DFT results

1. dissociative ionization of gaseous NbF5(AsH3) to NbF5⁺ + AsH3 + 2e⁻ by electron impact: PBE0-D3(BJ)//ωB97X-D3(BJ) (remark: not checked against measurements) Eth (thermochemical, 0 K) 13.51 eV
2. gas-phase dissociative ionization e⁻ + InH(NMe2) → In(NMe2) + H⁺ + 2 e⁻: ωB97M-V//ωB97X-D3(BJ) (remark: not checked against measurements) Eth (thermochemical, 0 K) 14.56 eV
3. CH3NCH* dissociation to CH3NC* + H* at the (111) surface of rhodium: optB88-vdW//rev-vdW-DF2 (remark: the same calculation in rev-vdW-DF2 missed its lab check) reaction barrier measured from the adsorbed reactant 0.82 eV
4. gaseous Ge(CH2tBu)Cl3: PBE0-D3(BJ) dipole moment of the molecule, μ 3.44 D, HOMO level -8.69 eV, calculated E_gap (HOMO-LUMO) 7.40 eV, zero-point energy (ZPE) 405.5 kJ mol⁻¹, S⦵(298 K) 475 J/(mol K), harmonic frequency of the strongest IR band 426 cm⁻¹
5. Al3Sc (space group Pm-3m), freestanding [100]-oriented nanowire, 0.92 nm in diameter,, 16 atoms per repeat, as Al12Sc4, 300 K, current along the wire: r²SCAN (remark: not checked against measurements; very sensitive to the Fermi level) ballistic conductance G with a rigid -0.2 eV shift of the Fermi level 5.14 G₀, ballistic conductance G with a rigid -0.1 eV shift of the Fermi level 5.27 G₀, ballistic conductance G with a rigid +0.1 eV shift of the Fermi level 3.77 G₀, ballistic conductance G with a rigid +0.2 eV shift of the Fermi level 5.60 G₀
6. gas-phase reaction TiCl3(NHiPr) → TiCl3 + NHiPr: CCSD(T)//PBE0-D3(BJ) (remark: not checked against measurements) BDE_298 340.8 kJ mol⁻¹
7. amorphous MoO3 surface bearing 4.1 OH groups per square nanometer, a model of the native oxide on Mo metal, MoO2Br2 adsorbed, 1.46 nm² cell: rev-vdW-DF2//r²SCAN+rVV10 (remark: not checked against measurements; one patch of a glass that a learned potential made) energy of molecular adsorption, with negative values meaning bound -0.80 eV
8. Al3Hf (space group I4/mmm), antisite Hf on the Al sublattice, site of multiplicity 4 and symmetry -4m2, D022 structure: r²SCAN + dilute-defect thermodynamics with r²SCAN vibrations (remark: not checked against measurements) base-10 logarithm of the equilibrium number of defects per lattice site at 400 °C in the stoichiometric compound -11.1, log10 of the equilibrium defect concentration per lattice site at 400 °C with 0.2 at.% excess Al -24.2, log10 of the equilibrium defect concentration per lattice site at 400 °C with 0.2 at.% excess Hf -5.7